Simulation summary

crystal & space group & system & theory & remark & result \\
\hline
PdFe & Pm-3m & - & DFT (r2SCAN) & not the ground state & cell volume per atom 14.0 Å3/atom \\
Ta₂VSnSe₈ & P3m1 & under uniaxial strain of -3% in the [11-20] direction, other dimensions fixed & DFT (LDA) & - & net spin moment 0.08 μB per atom \\